[PET-OMat-S (machine-learned potential)] Zr3MoN4 (Pmm2): GH = 133.8 GPa, Hill-averaged Young's modulus = 341.6 GPa, polycrystalline Poisson's ratio ν (Hill average) = 0.277, polycrystalline P-wave velocity = 7.516 km s⁻¹, vt (polycrystal) = 4.175 km s⁻¹, Debye temperature ΘD from the average sound velocity = 613.1 K
[r2SCAN] Ac4Se3STe2 (Cm) (remark: doubtful): electron effective mass m* = 0.45 m_e
[PBEsol] Nb3Mo2Co (P4/mmm): frequency of the lowest Γ-point optical mode (negative values denote imaginary frequencies) = 74.70 cm-1
[HSE06] monoclinic BaCO3 (P21/m), pressure: 4 GPa: computed direct gap Eg,dir = 6.594 eV
[r2SCAN] Sc2NbAlC (P4/mmm): mass per unit volume = 4.309 g/cm3, average nearest-neighbor distance = 2.375 Å, unit-cell parameter a = 4.442 Å, unit-cell edge length c = 4.332 Å, average Nb-site bond length (2 nearest neighbors) = 2.166 Å
[GLLB-SC] BaPbBO3Br (P3), -2.4% biaxial strain in the (0001) plane: computed direct gap Eg,dir = 6.965 eV
[PBEsol] BaBePH (P3m1) (remark: doubtful: two programs disagree under PBEsol): hole conductivity effective mass (directional harmonic mean) = 1.564 m_e
[rVV10] WZrS2Se2 (P3m1), under biaxial strain of -0.8% in the (0001) plane: V/N = 22 A^3/atom